Computed values

- 3C-SiC (F-43m), Zr on C's site, charge +2, Zr relaxed off the site, like an interstitial beside a vacancy: HSE06 (partly with r2SCAN force constants) + T-matrix (remark: not checked against measurements; the defect's scattering is probably a little low; a charged defect's resonance can depend on the cell's size; from a small supercell, whose images affect the defect strongly) lowest frequency of resonant phonon scattering, identified from phase shifts, sharp or broad 5.0 THz